First-principles data

Task: estimate the rev-vdW-DF2 result for the reaction 12 TiAl(s) + Al(CH3)2Cl(g) → 13/2 TiAl2(s) + 1/2 TiCl2(s) + 3 TiH2(s) + 2 TiC(s) (remark: this method missed its lab check, putting depositions too far uphill).
Answer: ΔEel for the reaction -6.98 eV, reaction Gibbs energy at 200 °C with all gaseous species at partial pressures of 1 bar -5.61 eV, reaction Gibbs energy at 300 °C with all gaseous species at partial pressures of 1 bar -5.25 eV and reaction Gibbs energy at 400 °C with all gaseous species at partial pressures of 1 bar -4.91 eV